Calculated properties

| Formula | Case | Functional | Remark | Wave number (harmonic) [1/cm] |
|---|---|---|---|---|
| amorphous SiO2 with 4.1 OH per nm² | band of the Si-O stretch of OH bonded to Si (mixed with the Si-O stretch of O bonded to Ru and Si; the highest in wavenumber of 3 such; one mode per cell) at the reacting site after the step O-H* + O-Ru(C5H5)* → (O)2Ru* + CpH (earlier: RuCp2 binds at O-H and loses Cp as CpH), 1.5 nm² cell | DFT-PBEsol | such values missed their lab check in r2SCAN+rVV10; one small patch, and a learned potential made the glass; the product may have lower forms | 1016 |